LaMn2N2 in P-3m1 / DFT (r2SCAN) / maximum atomic magnetic moment μ_max: 3.38 μ_B / J_s: 0.00 T / absolute DOS spin polarization at E_F: 0.00 % / FM stabilisation energy against the most favourable competing order: -509 meV per magnetic atom
Hf6AlP2 in Pnnm / r²SCAN+rVV10 / density ρ: 11.23 g/cm3 / energy relative to the most stable decomposition products: 37 meV atom⁻¹ / cohesive energy: 6.50 eV atom⁻¹ / N(E_F): 0.58 per eV per atom
Zr2Fe2In in Cmmm / DFT (r2SCAN) / density ρ: 7.44 g/cm3 / energy relative to the most stable decomposition products: 128 meV atom⁻¹ / cohesive energy: 4.79 eV atom⁻¹ / N(E_F): 0.58 per eV per atom
B8 magnesium telluride / hybrid DFT (HSE06) / theoretical lowest direct bandgap: 2.82 eV [measured: MgTe (zincblende, F-43m): band gap 3.4 eV (direct, low temperature)]
NiV2Cl6 in C2/m / r²SCAN+U / E_f: -1.42 eV atom⁻¹
LaVMn2 in P4/nmm / DFT (r2SCAN) (remark: the magnetic order is undecided) / net magnetic moment μ: 0.18 μB/atom
CuCoB2O5 in P-1 / r²SCAN+U / E_f: -1.92 eV atom⁻¹
NiTeO3 in P63 / r²SCAN+U / mean atomic volume: 14.2 A^3/atom
La2CuAlO6 in P21/c / r²SCAN+U / theoretical band gap: 1.11 eV
Y2Ni2S5 in P42/m / r²SCAN+rVV10 / E_f: -1.44 eV atom⁻¹
PbRhO3 in Fd-3m, double counting: following, bands: r2scan, kelvin: 600 / r²SCAN+DMFT at 600 K, paramagnetic / band gap of the paramagnetic state from DMFT: 0.0 eV / correlation-induced mass enhancement calculated with DMFT: 1.10 / DMFT-calculated electronic heat capacity coefficient per f.u.: 13.3 mJ/(mol K²) / maximum persistent local magnetic moment along one axis in the paramagnetic state (DMFT): 0.13 μ_B / largest equal-time local moment ⟨m_z²⟩^(1/2) from dynamical mean-field theory (DMFT): 1.32 μ_B
TiWN3 in P2/m / DFT (r2SCAN) / mean atomic volume: 10.2 A^3/atom
GaHfF7 in Pca21 / r²SCAN+rVV10 / theoretical band gap: 7.43 eV
ZnAl2SiN4 in P21 / DFT (r2SCAN) / net magnetic moment μ: 0.00 μB/atom
B3 magnesium selenide / the relaxation of a second structure type (r²SCAN) / uncorrected DFT energy gap in the rock-salt (B1) phase: 2.47 eV
Sn2B2O7 in C2/m / DFT (r2SCAN) / density ρ: 5.71 g/cm3 / energy relative to the most stable decomposition products: 100 meV atom⁻¹ / cohesive energy: 5.60 eV atom⁻¹
Li2Mn2GaTe5 in P1, (1 -1 1)-oriented surface / DFT (r2SCAN) / γ_surf: 0.35 J/m²
YMnO2(BO3) in P3c1 / r²SCAN+U / E_f: -2.82 eV atom⁻¹
SrTmCuFeO5 in P4mm, (1 1 0)-oriented surface / r²SCAN+U / γ_surf: 2.35 J/m²
MgNi2Bi in Cmcm / r²SCAN+rVV10 (remark: the magnetic order is undecided) / maximum atomic magnetic moment μ_max: 0.27 μ_B / J_s: 0.00 T / absolute DOS spin polarization at E_F: 0.00 % / FM stabilisation energy against the most favourable competing order: 0.0 meV per magnetic atom
CaC2 in R-3m / DFT (r2SCAN) / E_f: 0.17 eV atom⁻¹ [measured: CaC2 (I4/mmm): formation enthalpy -62.7 kJ/mol (298 K)]
GaHfSbO6 in P312 / r²SCAN+rVV10 / theoretical lowest direct bandgap: 3.83 eV
Na3Ru3Mo5O24 in P1 / r²SCAN+U / energy relative to the most stable decomposition products: 76 meV atom⁻¹
ZrWSe4 in P63/mmc / r²SCAN+rVV10 / net magnetic moment μ: 0.00 μB/atom